DFT results

Si-doped (10-13)[1-210] symmetric tilt grain boundary in hcp Ru, solute in place of Ru, solute density per area 4.5 nm⁻²
functional: r2SCAN
closest Si-Ru approach: 2.43 angstrom
minimum Si-Si internuclear distance: 2.70 angstrom
Bader charge on the silicon solute: 0.44 e
expansion normal to the boundary relative to the clean boundary: -0.08 angstrom

RuAl (CsCl prototype) with Al replaced by Si at the Σ5 [001](310) STGB, solute coverage of 3.55 nm⁻²
functional: r2SCAN
closest Si-Ru approach: 2.33 angstrom
closest Si-Al approach: 2.78 angstrom
expansion normal to the boundary relative to the clean boundary: -0.06 angstrom